compound, system, method, remark, result
amorphous SiO2 with 4.1 OH per nm², "reaction O-H* + MoO2Cl2 → O-MoO2Cl* + HCl at a full inhibitor layer of acetic acid (bound by AcOH + OH* → C2H3O2* + H2O; 3.4 per nm²), less one molecule per cell,, 1.45 nm² cell, gas at 10 Pa", transition-state theory on HSE06-D3(BJ)//r2SCAN+rVV10, not checked against measurements; an unconfirmed saddle; one patch of a glass that a learned potential made; the slab has a lower form; with estimated vibrations, "activation energy of the reaction from the adsorbed state, from the local Arrhenius slope at 400 °C 0.81 eV; log k (base 10, k in s⁻¹) for the surface reaction from the adsorbed state at 400 °C 7.1; base-10 logarithm of the reverse rate coefficient in s⁻¹ at 400 °C 10.4; log10 of the reaction probability at 400 °C -4.1"
a-Al2O3 (7.2 OH/nm²), "reaction O-H* + ZnEt2 → O-ZnEt* + C2H6 (ZnEt2 = diethylzinc), at a gas pressure of 10 Pa, in a 1.11 nm² simulation cell", transition-state theory on rev-vdW-DF2//r2SCAN+rVV10, this method missed its lab check on sticking probabilities; one patch of a glass that a learned potential made; the slab has a lower form, "activation energy of the reaction from the adsorbed state, from the local Arrhenius slope at 250 °C 0.34 eV; log k (base 10, k in s⁻¹) for the surface reaction from the adsorbed state at 250 °C 8.7; base-10 logarithm of the reverse rate coefficient in s⁻¹ at 250 °C -2.5; log10 of the reaction probability at 250 °C -1.3"
a-Si3N4 with 4.3 NH2/nm² and 4.3 NH/nm², "reaction N-H* + MoF6 → N-MoF5* + HF at a full inhibitor layer of acetic acid (bound by AcOH + NH2* → C2H3O2* + NH3; 4.3 per nm²), less one molecule per cell,, at a gas pressure of 10 Pa, in a 1.16 nm² simulation cell", transition-state theory on r2SCAN+rVV10, not checked against measurements; its edge-sharing tetrahedra may be unusually reactive; one patch of a glass that a learned potential made; the slab has a lower form; with estimated vibrations, "activation energy of the reaction from the adsorbed state, from the local Arrhenius slope at 400 °C 1.23 eV; base-10 logarithm of the Arrhenius A factor for reaction from the adsorbed precursor state in s⁻¹ at 400 °C 13.2; log k (base 10, k in s⁻¹) for the surface reaction from the adsorbed state at 400 °C 4.0; base-10 logarithm of the reverse rate coefficient in s⁻¹ at 400 °C 2.9; −kB d ln k_des/d(1/T) of the gaseous product at 400 °C 0.48 eV; log10 of the pre-exponential factor for product desorption in s⁻¹ at 400 °C 15.5"
bare ruthenium(0001), "reaction [C2F3O2]* + HfCl4 → Cl* + [C2F3O2]HfCl3* at a full inhibitor layer of CF3COOH (bound by CF3COOH → C2O2F3* + ½ H2; 6.3 per nm²), at a gas pressure of 10 Pa, in a 1.57 nm² simulation cell", transition-state theory on rev-vdW-DF2//r2SCAN+rVV10, "not checked against measurements; a higher saddle may lie on the way; from a constrained structure, not a true saddle; with estimated vibrations", "activation energy of the reaction from the adsorbed state, from the local Arrhenius slope at 250 °C 2.30 eV; log k (base 10, k in s⁻¹) for the surface reaction from the adsorbed state at 250 °C -10.2; base-10 logarithm of the reverse rate coefficient in s⁻¹ at 250 °C -9.4; log10 of the reaction probability at 250 °C -25.2"
a-HfO2 (6.7 OH/nm²), "reaction O-H* + Hf(NMe2)4 → O-Hf(NMe2)3* + HNMe2 (Hf(NMe2)4 = tetrakis(dimethylamido)hafnium), at a gas pressure of 10 Pa, in a 1.19 nm² simulation cell", transition-state theory on r2SCAN+rVV10, this method missed its lab check on sticking probabilities; a lower path may exist; includes a rearrangement of the surface; one patch of a glass that a learned potential made; with estimated vibrations, "activation energy of the reaction from the adsorbed state, from the local Arrhenius slope at 250 °C 0.12 eV; base-10 logarithm of the Arrhenius A factor for reaction from the adsorbed precursor state in s⁻¹ at 250 °C 12.0; log k (base 10, k in s⁻¹) for the surface reaction from the adsorbed state at 250 °C 10.8"
bare W(110), "reaction [CHO2]* + MoCl5 → Cl* + [CHO2]MoCl4* at a full inhibitor layer of HCOOH (bound by HCOOH → CHO2* + ½ H2; 7.4 per nm²), less one molecule per cell,, 1.48 nm² cell, gas at 10 Pa", transition-state theory on rev-vdW-DF2//r2SCAN+rVV10, not checked against measurements; with estimated vibrations, "activation energy of the reaction from the adsorbed state, from the local Arrhenius slope at 400 °C 1.16 eV; log k (base 10, k in s⁻¹) for the surface reaction from the adsorbed state at 400 °C 4.5; base-10 logarithm of the reverse rate coefficient in s⁻¹ at 400 °C 6.6; log10 of the forward rate per site in s⁻¹ at 400 °C, ignoring the reverse reaction 2.5"